Simulation summary

Formula, Space group, System, Theory, Remark, Result
pristine Ru(0001), -, "band of the symmetric C-H stretch of CH3 bonded to three Ru (one mode per cell) at the reacting site after the step InMe3 → InMe2* + Me*, cell area 1.0 nm²", r²SCAN+rVV10, such values missed their lab check in r2SCAN+rVV10; the product may have lower forms, vibrational frequency in the harmonic approximation 2769 1/cm; Morse-estimated fundamental ν01 2623 1/cm; harmonic vibrational frequency upon H-to-D isotopic substitution 1988 1/cm
wurtzite BeO, P6₃mc, "B_Be–V_Be center, charge -1, Cs symmetry, local vibrational mode: the only one, mainly a stretch of O-B", r2SCAN, "its lab check passed, but had no case like this; may lie within the host's longitudinal optical band", vibrational frequency in the harmonic approximation 1140 1/cm; harmonic local-mode frequency with boron-10 substituted for the defect's boron-11 atom 1170 1/cm; harmonic frequency ω with an O atom 1.42 Å away from the defect's B labeled as ¹⁸O instead of ¹⁶O 1130 1/cm
amorphous InGaZnO₄ surface carrying 6.9 × 10¹⁴ OH/cm², -, "band of the Al-O stretch of OH bonded to Al (mixed with the skeletal bend at Ga bonded to five O; the lower in wavenumber of 2 such; one mode per cell) at the reacting site after the step O-AlMe(OiPr)* + H2O → O-Al(OH)(OiPr)* + CH4 (earlier: AlMe2(OiPr) monomer binds at O-H and loses Me as CH4), cell area 1.2 nm²", PBEsol, "such values missed their lab check in r2SCAN+rVV10; one small patch, and a learned potential made the glass; the product may have lower forms", vibrational frequency in the harmonic approximation 765 1/cm
bare TiN(100), -, "band of the Ti-N stretch of N bonded to Hf and five Ti (mixed with the motion of the slab's own bonds; one mode per cell) at the reacting site after the step HfCl4 → HfCl3* + Cl*, 1.2 nm² cell", r²SCAN+rVV10, such values missed their lab check in r2SCAN+rVV10; the product may have lower forms, vibrational frequency in the harmonic approximation 485 1/cm
GaAs, -, "S_As–Sn_Ga center, charge 0, C3v symmetry, local vibrational mode: the only one, 2-fold degenerate", HSE06 at r²SCAN's lattice, the structure may be metastable in r2SCAN, harmonic wavenumber for a supercell of 64 lattice sites with single-k-point sampling 321 1/cm
α-cristobalite SiO2(101) with 4.9 single silanols per nm², -, "band of the bend of OH bonded to Zn (one mode per cell) at the reacting site before the step Zn-O-H* + HfCl4 → Zn-O-HfCl3* + HCl (earlier: ZnMe2 binds at O-H and loses Me as CH4, then H2O replaces the grafted group's Me with OH, releasing CH4), 1.6 nm² cell", rev-vdW-DF2, such values missed their lab check in r2SCAN+rVV10, vibrational frequency in the harmonic approximation 790 1/cm
hydroxylated α-Al₂O₃(0001) with a bridging OH density of 15.3 nm⁻², -, "band of the antisymmetric C-H stretch of CH2 bonded to two C (one mode per cell) at the reacting site after the step Ru(chd)(CO)3 → Ru(chd)(CO)2* + CO (chd = 1,3-cyclohexadiene), cell area 1.4 nm²", rev-vdW-DF2, such values missed their lab check in r2SCAN+rVV10; the product may have lower forms, vibrational frequency in the harmonic approximation 2978 1/cm
"Si(100)-(2×1), with one H on each dimer atom", -, "band of the N-C stretch of CH3 bonded to N (one mode per cell) at the reacting site after the step Si-H* + Hf(NEtMe)4 → Si-NEtMe* + HfH(NEtMe)3, 1.2 nm² cell", rev-vdW-DF2, the product may have lower forms, vibrational frequency in the harmonic approximation 990 1/cm
cubic Y₂O₃, Ia3̄, "Si_Y–Oᵢ center, charge +1, C1 symmetry, local vibrational mode: the highest of 5, mainly a stretch of O-O", HSE06 at r²SCAN's lattice, "its lab check passed, but had no case like this", vibrational frequency in the harmonic approximation 1041 1/cm
β-Si₃N₄(0001) with 6.0 NH₂/nm² and 6.0 NH/nm², -, "band of the free N-H stretch of hydrogen-bonded NH2 bonded to Hf and Si (one mode per cell) at the reacting site before the step N-HfCl(NH2)2* + NH3 → N-Hf(NH2)3* + HCl (earlier: HfCl4 binds at N-H and loses Cl as HCl, then NH3 replaces the grafted group's Cl with NH2, releasing HCl (twice)), cell area 1.5 nm²", rev-vdW-DF2, such values missed their lab check in r2SCAN+rVV10, vibrational frequency in the harmonic approximation 3351 1/cm
clean h-La₂O₃(0001) surface, -, "band of the Hf-Cl stretch of Cl bonded to Hf and La (one mode per cell) at the reacting site after the step HfCl4 → HfCl3* + Cl*, cell area 1.2 nm²", PBEsol, "such values missed their lab check in r2SCAN+rVV10; other bonds also changed, which the equation doesn't show; the product may have lower forms", vibrational frequency in the harmonic approximation 301 1/cm
ZnO, -, "Ag_Zn–Liᵢ center, charge +1, Cs symmetry, local vibrational mode: the 3rd highest of 5, in a phonon gap", r2SCAN, "its lab check passed, but had no case like this", vibrational frequency in the harmonic approximation 359 1/cm